LAK + Landauer transport predicts that C at the coherent Σ3 (112)[1$\bar{1}$0] twin STGB of W (bcc) (at interstitial sites, 2.71 atoms nm⁻² of solute) (remark: the same calculation in r2SCAN missed its lab check on pure metals' clean boundaries; may not be converged) has an excess specific resistance relative to the clean boundary of 0.28 fΩ m², a specific resistance of 1.38 fΩ m², a mean electron reflection probability of 50.3 % and an area-normalized Landauer conductance of 0.3636 ×10¹⁵ S/m².

PBEsol + Landauer transport gives Si solute at the Σ13(431)[$\bar{1}$11] symmetric tilt grain boundary of fcc Cu (substitutional at Cu site, 3.07 solute atoms/nm²) (remark: the same calculation in r2SCAN missed its lab check on pure metals' clean boundaries; may not be converged) an excess specific resistance relative to the clean boundary of 0.147 fΩ m², a specific resistance of 0.288 fΩ m², a mean electron reflection probability of 25.0 % and an area-normalized Landauer conductance of 0.8673 ×10¹⁵ S/m².